Compound & Space group & Case & Theory & Remark & Barrier for holes from InP by HSE06 at the most stable face [eV] \\
\hline
KNa₂NbS₄ & P4̄2₁c, tetragonal & (101)-oriented surface, against: InP & band alignment (HSE06, as a correction to r2SCAN+rVV10) & about 1.8 eV more on a face of like energy & -0.72 \\